Calculated properties

Formula; Space group; Case; Functional; Remark; Result
otherwise clean Ge(111)-2×2 with adatoms; -; reaction CH3* + H* → CH4(g) (recombinative desorption) at an adatom and the nearest rest atom (Ge-CH3 and Sn-H), 1.66 nm² cell; HSE06-D3(BJ)//r2SCAN+rVV10; not checked against measurements; "reaction energy (to the separated products) -0.07 eV; reaction energy (to the adsorbed products, before desorption) -0.18 eV; desorption energy of the gaseous product 0.11 eV"
bare m-ZrO2(-111) surface; -; Cl atom (bonded to Cl) of intact adsorbed Cl2, coverage 0.75 per nm²; r2SCAN ΔSCF on r2SCAN+rVV10 geometries; "its lab check passed, but had no case like this; at best metastable, as a reacted form is lower; less sure, as electrons probably drifted into a level that the hole pulls down"; core-level Cl 2p3/2 binding energy (from the vacuum level of the adsorbate-free surface, calibrated to one measured line) 204.93 eV
Pr-doped monoclinic Hf0.5Zr0.5O2 (P21/c) with Pr on 12.5% of cation sites and charge-compensating vacancies on 3.12% of O sites; -; stress-free, one quasi-random Hf14Zr14Pr4O62 cell; r2SCAN; not checked against measurements; mean optical permittivity 4.61
ferroelectric orthorhombic HfO2; -; O_i–Si_Hf, charge -1, spin 1/2, about C1 symmetry, nucleus: O with 1 Si at 1.77 Å and 2 Hf at 2.15 to 2.34 Å, 2.48 Å from the atom with the most spin; DD-PBE0 on HSE06 geometries; "this charge is never the stable one; the electron may be partly the host's own"; "isotropic ¹⁷O hyperfine coupling a -11.6 MHz; axial ¹⁷O hyperfine coupling b (A∥ = a + 2b) -6.02 MHz; quadrupole coupling eQVzz/h of ¹⁷O -4.24 MHz; net spin on the atom (in its Voronoi cell) 0.034 electrons"
boron-doped amorphous silica (4 B per 15 Si, Si30B8O72 supercell); -; one CO2 molecule, at one cell's bottleneck, in a ring of 6 Si, 2 B and 8 O atoms, centred 1.98 Å from the nearest atom of the undisturbed glass, closest contact C to O 2.32 Å; PBE0-D3(BJ) on r2SCAN+rVV10 geometries; "not checked against measurements; the glass is a bond-switching model"; "barrier to permeation (highest point of the easiest path through the glass, relative to the free gas) 0.92 eV; barrier to diffusion (highest point of the easiest path through the glass, relative to the lowest site) 1.36 eV"
Hf on Si's site near the interface of orthorhombic Hf0.5Zr0.5O2(100) on amorphous SiO2; -; 2.1 Å into the amorphous SiO2 from interface 2, at a site bonded to 4 O; HSE06; "one site in one model; a metastable level; includes a wider rearrangement of the stack; involves a charge at which the stack's own anions bond to each other; not converged with the cell's size; its depth differs with its charge; this method missed its lab check; includes rebonding"; "vertical level above valence band of orthorhombic Hf0.5Zr0.5O2 (charge +4 to +3) 4.88 eV; relaxation energy after the vertical transition (charge +4 to +3) 3.21 eV; mass-weighted displacement ΔQ between the charge states (+4/+3) 14.3 amu^½ Å"
amorphous phase of In-Ga-Zn-O with 1:1:2 cation stoichiometry; -; "Zn atom (bonded to 4 O; 3.55 Å from the defect) at an O vacancy with one H 4.3 Å away (charge -1; as H on metal; the missing O was bonded to 2 In and 2 Zn; the metals nearest to the vacant site are In at 1.7 Å, Zn at 1.9 Å, Zn at 2.0 Å, Zn at 2.6 Å and Zn at 3.3 Å)"; HSE06 on r2SCAN geometries; "such values missed their lab check; a learned potential made the glass; it may ionize in a larger cell; metals trap two of the electrons, and in HSE06 such forms are almost never as stable as charge +1; includes a lasting rearrangement of the glass"; quadrupole coupling C_Q of ⁶⁷Zn 12.8 MHz
cubic MgZn3Se4; No. 215; Au_i center, an ordered alloy; r2SCAN; -; "distance from the Au atom to its nearest neighbour, Se (charge +1) 2.39 Å; distance from the Au atom to its nearest neighbour, Zn (charge -1) 2.69 Å"
zinc-blende GaP; F-43m; O on P's site, charge +1, C3v symmetry, local vibrational mode: the 2nd highest of 2 found about its light atoms, in a phonon gap; PBEsol at r2SCAN's lattice; its lab check passed, but had no case like this; harmonic wavenumber (64-site cell, one k-point) 266 cm-1
cubic Y2O3; No. 206; Co_Y center, charge -2, spin 1, on the Y site with 6 O at a mean 2.28 Å, about C1 symmetry, nucleus: Co with 3 O at 2.01 to 2.09 Å, part of the defect and with the most spin; DD-PBE0 on HSE06 geometries; "transition-metal guests' couplings missed their lab check; the orbital term is left out, and may be large"; "isotropic ⁵⁹Co hyperfine coupling a -360 MHz; axial ⁵⁹Co hyperfine coupling b (A∥ = a + 2b) -58.8 MHz"
antipolar orthorhombic (Pbca) Hf0.25Zr0.75O2 with La on 6.25% of the cation sites and compensating vacancies on 1.56% of the O sites; -; stress-free, one quasi-random Zr23Hf7La2O63 cell; r2SCAN+rVV10; -; volume per cation site 34.13 Å³
GaSb; F-43m; P on Sb's site at the Sb core of the 90° Shockley partial, Burgers vector 1/6⟨112⟩, line along ⟨110⟩, glide plane (111), core structure: glide set, with the double-period reconstruction, one defect per 17.3 Å of line; dielectric-dependent r2SCAN hybrid on r2SCAN geometries; "the same calculation in r2SCAN missed its lab check in Si; an electronic state is unsure"; binding energy to the dislocation (positive if they attract, charge 0) 0.40 eV